Zr3Rh4Ga8 in Fm-3m / DFT (r2SCAN) / formation energy -0.72 eV per atom